Simulation summary

SrCaI₄ (#10) was studied in HSE06+D3, where its calculated minimum direct band gap equals 4.722 eV and its m_h* (harmonic average over directions) equals 0.874 m₀.
The (100) surface of Ca2PtO4 (Pbam) (5.7 Å film) was studied in HSE, where its calculated minimum direct band gap equals 1.522 eV.
Within HISS, a (001)-oriented surface of indium phosphide (#136) (6.2 Å thin film) is found to have a calculated minimum direct band gap of 1.391 eV. Experiment gives bulk InP (cubic (-43m), F-43m) a band gap of 1.35 eV.
Within HSE, a (010)-oriented surface of HgZn₄Te₅ (#44) (10.9 Å thin film) is found to have a calculated minimum direct band gap of 1.910 eV.
Ca₂GeS₄ (#70) was studied in HSE, where its calculated minimum direct band gap equals 3.218 eV.
Within sX-LDA, Rb4BeP2 (R-3m) is found to have a calculated minimum direct band gap of 1.184 eV.
GaAlNSb (#9) was studied in HSE, where its calculated minimum direct band gap equals 1.552 eV.
Within r²SCAN+D3(BJ), Ga₂Si₂O₇ (#14) is found to have a calculated minimum direct band gap of 4.718 eV.
A (110)-oriented surface of Ag₂CdSiSe₂Te₂ (#42) (12.1 Å thin film) was studied in HSE (remark: doubtful: the cells may differ in a second way, such as a distortion that only some of them made, so their differences needn't come from the stated change), where its calculated minimum direct band gap equals 1.767 eV.
A (101̄0)-oriented surface of Rb₂NaIrBr₆ (#164) (12.7 Å thin film) was studied in HSE, where its calculated minimum direct band gap equals 3.350 eV.
The (11-20) surface of MgO (P63mc) (6.5 Å film) was studied in HISS, where its calculated minimum direct band gap equals 5.376 eV. Experiment gives bulk MgO (rock-salt, Fm-3m) a band gap of 7.8 eV (approximate).
brookite (titanium dioxide) was studied in HSE, where its calculated minimum direct band gap equals 3.785 eV. Measurements on TiO2 (Pbca) find a band gap of 3.0 eV (brookite).
Within HSE06+D3(BJ), a free-standing 2D crystal of W₄SnS₁₀ (#8) (2L) is found to have a calculated minimum direct band gap of 0.254 eV.
A (110)-oriented surface of InGaSb₂ (#26) (11.6 Å thin film) was studied in DFT-LDA, where its calculated minimum direct band gap equals 0.534 eV. When bulk Ga0.5In0.5Sb (alloy, F-43m) is measured, the band gap is 0.34 eV.
Within rev-vdW-DF2, a free-standing 2D crystal of Pb₂SBr₂ (#63) (2L) is found to have a calculated minimum direct band gap of 1.920 eV.
Within HSE, a (11-20) film of Cs3K2AuAs2 (about 9 Å thick (on the ordered crystal's own axes), with Ag for the outermost Au) is found to have a calculated minimum direct band gap of 0.677 eV.
Within HSE, rubidium calcium chloride (#127) is found to have a calculated minimum direct band gap of 6.670 eV.
Within HSE, Cd₄HgS₃Se₂ (#160) is found to have a calculated minimum direct band gap of 1.258 eV.
Within HISS, a (010)-oriented surface of CdHgSeTe (#26) (7.7 Å thin film) is found to have a calculated minimum direct band gap of 1.788 eV.
Within HISS+SOC, Be₂ZnTe₃ (#9) is found to have a calculated minimum direct band gap of 3.226 eV.
BaCuSbTe3 (P21/m) was studied in N12-SX, where its calculated minimum direct band gap equals 1.164 eV.
Within HSE, a (100)-oriented surface of MgCd₂Se₃ (#12) (11.8 Å thin film) is found to have a calculated minimum direct band gap of 1.553 eV.
Within HSE, the (100) surface of Cd2HgS2Se (Cmc21) (6.3 Å film) is found to have a calculated minimum direct band gap of 2.350 eV.
A (100)-oriented surface of GaAl₄P₂As₃ (#44) (4.0 Å thin film) was studied in HSE, where its calculated minimum direct band gap equals 2.878 eV.
Within HISS, a (001)-oriented surface of In₂GaAlSe₆ (#15) (5.3 Å thin film) is found to have a calculated minimum direct band gap of 2.826 eV.
A (010)-oriented surface of Ag₂CdSiS₃Se (#8) (3.9 Å thin film) was studied in HSE, where its calculated minimum direct band gap equals 3.098 eV.
Within HSEsol+SOC, a free-standing 2D crystal of Hf₃TiS₈ (#166) (3L) is found to have a calculated minimum direct band gap of 1.310 eV.
Within HSE, a (112̄0)-oriented surface of In₃AlN₃P (#156) (7.1 Å thin film) is found to have a calculated minimum direct band gap of 1.250 eV.
Within HISS, a (001)-oriented surface of germanium telluride (#83) (9.9 Å thin film) is found to have a calculated minimum direct band gap of 1.425 eV.
A sheet of MgTe (R-3m) (2 layers) was studied in PBEsol+D3(BJ), where its calculated minimum direct band gap equals 2.645 eV. Experiment gives bulk MgTe (zincblende, F-43m) a band gap of 3.4 eV (direct, low temperature).
Within HISS, a (100) film of Mg2TaN3 (about 10 Å thick ({11-20} on the underlying hexagonal axes), with Ca for the outermost Mg) is found to have a calculated minimum direct band gap of 3.041 eV.
Within r²SCAN+rVV10, a (112̄0)-oriented surface of barium hexafluoronickelate(IV) (#166) (11.0 Å thin film) is found to have a calculated minimum direct band gap of 1.934 eV.